First-principles data

NbNi2Sn (Fm-3m), Ga substituting for Sn, 1 in 8 by WC (remark: doubtful: it includes the strain energy of another functional's geometry) => ΔE_sub -0.91 eV
In5AlP6 (Pmm2), neutral P vacancy (site 3 of 4), 24-atom cell by r2SCAN+D4 (remark: doubtful: the moment doesn't fit the electron count, so bands are partly filled on this k-mesh) => total magnetization of the cell 0.885 μB, largest single-site spin moment (m_max) 0.105 μB
ordered TiTa2.5Nb0.5 (I4/mmm, #139), neutral Nb antisite on the Ti site (NbTi), 32-atom host supercell, chemical potentials taken from the elemental phases by DFT (PBEsol) => formation enthalpy -0.22 eV
cubic perovskite KCuF3, Cl at the F position (ClF), 16.7% Cl doping by MVS => DOS within ~0.4 eV of E_F 0.330 states/eV per atom
(010)-oriented AgIn2Te3I surface (Cm, #8), film thickness 11.1 Å by sX-LDA => ionization potential (IP) 5.45 eV
Mg3ZrPt2 (Pmc21, #26), neutral Mg antisite on the Pt site (MgPt) (next to 5 Mg and 4 Zr), periodic cell with 24 atoms by v2-sregTM => DOS within ~0.4 eV of E_F 0.529 states/eV per atom
CaFe2Al3 (Cmcm, #63), neutral Fe vacancy (VFe), periodic cell with 24 atoms by DFT (PBEsol) => DOS within ~0.4 eV of E_F 0.688 states/eV per atom, spin polarization ratio near the Fermi energy -12.90 %, total magnetization of the cell 7.4 μB, largest single-site spin moment (m_max) 1.384 μB
(010)-oriented Cu2SnS3 surface (Fdd2, #43), film thickness 17.1 Å by hybrid DFT (HSE06) => conduction band minimum below the vacuum level 4.73 eV
(001)-oriented CdAs2 surface (P21/c, #14), film thickness 8.2 Å by HSEsol (remark: doubtful: the cells may differ in a second way, such as a distortion that only some of them made, so their differences needn't come from the stated change) => ionization potential (IP) 4.91 eV
CaZnO2 (Pnma, #62) by HISS => computed E_gap 4.67 eV
(110)-oriented CaSnO3 surface (Cmcm, #63), film thickness 12.0 Å by hybrid DFT (HSE06) => mean nearest-neighbour distance 2.068 Å, slab thickness d between the centres of the outermost atoms 10.83 Å, minimum distance between any two atoms 1.946 Å
Al3B5P5As3 (P3m1, #156), S at the P position (SP) (site 1 of 5), substitution level 1/15 by DFT (PBEsol) (remark: doubtful: the cells may differ in a second way, such as a distortion that only some of them made, so their differences needn't come from the stated change) => ΔE_sub 1.11 eV